Calculated properties

Compound & Symmetry & Method & Result \\
\hline
Cu6NiSc2 & C2/m, monoclinic & r2SCAN meta-GGA & Bader partial charge averaged over Sc sites 1.51 e; Bader partial charge averaged over Ni sites -0.68 e; Bader partial charge averaged over Cu sites -0.39 e \\
CuRh & P4/nmm, tetragonal & r2SCAN meta-GGA & Bader partial charge averaged over Rh sites -0.09 e; Bader partial charge averaged over Cu sites 0.09 e \\
SnGaZn2Rh4 & P4/mmm, tetragonal & r2SCAN meta-GGA & Bader partial charge averaged over Rh sites -0.62 e; Bader partial charge averaged over Zn sites 0.52 e; Bader partial charge averaged over Ga sites 0.63 e; Bader partial charge averaged over Sn sites 0.81 e \\
Al3PtPd2Zr3 & P-62m, hexagonal & r2SCAN meta-GGA & Bader partial charge averaged over Zr sites 1.64 e; Bader partial charge averaged over Pd sites -2.49 e; Bader partial charge averaged over Pt sites -3.67 e; Bader partial charge averaged over Al sites 1.25 e \\
Ru2VMg & P4/mmm, tetragonal & r2SCAN meta-GGA & Bader partial charge averaged over Mg sites 1.57 e; Bader partial charge averaged over V sites 1.17 e; Bader partial charge averaged over Ru sites -1.37 e \\
B2 IrSc & - & r2SCAN meta-GGA & Bader partial charge averaged over Sc sites 1.64 e; Bader partial charge averaged over Ir sites -1.64 e \\
CsSe2 & C2/c & r²SCAN+rVV10 & Bader partial charge averaged over Cs sites 0.80 e; Bader partial charge averaged over Se sites -0.40 e \\
ScMgLiF6 & P4_2nm, tetragonal & r2SCAN meta-GGA & Bader partial charge averaged over Li sites 0.93 e; Bader partial charge averaged over Mg sites 1.80 e; Bader partial charge averaged over Sc sites 2.26 e; Bader partial charge averaged over F sites -0.83 e \\